Simulation summary

compound; space group; case; functional; remark; result
the aqueous half-reaction [Cr(OH)(H2O)5]²⁺ + H⁺ + e⁻ ⇌ [Cr(H2O)6]²⁺; -; -; r2SCAN-D4/SMD//B3LYP-D4 with no outer waters; "the same calculation in ωB97M-V/SMD missed its lab check; the method's mean absolute error on like measurements is 0.26 V"; E° vs SHE -0.41 V
bare anatase TiO₂ (101) slab; -; "etch step *TiF3 + HF(g) → *TiF3-F + H (on 1 O) (HF splitting its H-F bond; once the site has reacted with 3 HF), surface area of 1.16 nm² per cell"; transition-state theory on rev-vdW-DF2//r2SCAN+rVV10; "not checked against measurements; a lower path may exist"; "log10 of the reaction rate per free site (s⁻¹) from the gas at 1 Torr and 250 °C 3.6; log10 of the reaction rate per free site (s⁻¹) from the gas at 1 Torr and 600 °C 3.3; log10 of the first-order rate constant in s⁻¹ for reaction of the adsorbed reactant at 25 °C 1.4; log10 of the first-order rate constant in s⁻¹ for reaction of the adsorbed reactant at 250 °C 6.7; log10 of the first-order rate constant in s⁻¹ for reaction of the adsorbed reactant at 600 °C 9.5"
a single Cu adatom on two layers of pseudomorphic Nb on Ta(110); -; -; transition-state theory on PBEsol with r2SCAN+rVV10's prefactor; "not checked against measurements; the added element's arrangement is assumed"; "surface-diffusion hop rate per path, lowest-barrier direction, 25 °C 1.8e+07 s⁻¹; surface-diffusion hop rate per path, lowest-barrier direction, 100 °C 1.7e+08 s⁻¹; surface-diffusion hop rate per path, lowest-barrier direction, 250 °C 2.1e+09 s⁻¹; surface-diffusion hop rate per path, lowest-barrier direction, 400 °C 8.5e+09 s⁻¹"
zinc-blende BP; F-43m; Al on B's site, neutral; r2SCAN + T-matrix and Boltzmann transport; this method missed its lab check; "lattice thermal conductivity κL (300 K, 1e17 defects/cm³) 471 W/m·K; phonon thermal conductivity at 300 K and a defect density of 1 × 10¹⁸ cm⁻³ 458 W/m·K; kL (300 K, defect conc. 1e19 cm⁻³) 386 W/m·K; κL at 300 K with 1 × 10²⁰ defects/cm³ 229 W/m·K; lattice thermal conductivity κL (300 K, 1e21 defects/cm³) 94.5 W/m·K"